We ran DD-r²SCAN on the Ag_i defect in m-HfO2 (net magnetization 1 μB (q = 0), 0 μB (q = -1)) (remark: one charge is never the lowest (negative U); such values missed their lab check) and found that its vertical photoluminescence energy for electron capture at charge 0 is 0.35 eV and its vertical photoionisation energy for electron release from charge state -1 is 2.94 eV.